MACE-MPA-0 (machine-learned potential) predicts that SnGeSeTe (R3m) has a volume of 28.6 Å³ per atom.
PW91 gives MoGeSi(110) surface (I4mm, No. 107) (film thickness 11.5 Å) a calculated band gap of 0.00 eV.
PBE gives TlNi2Se2(100) surface (I4/mmm, No. 139) (film thickness 7.6 Å) a work function of 4.34 eV.
PBE predicts that a two-dimensional crystal of ordered Sn0.5Si0.25Ge0.25Se2 has an energy of mixing from SnGeSe4 and SnSiSe4 as such sheets of -0.689 meV/atom.